When Hg substituting for In in Sr2Cu3InGe4 [P-4m2] (1 in 4) is calculated with BEEF-vdW, the average DOS within approximately ±0.4 eV of the Fermi level is 0.338 states/eV per atom.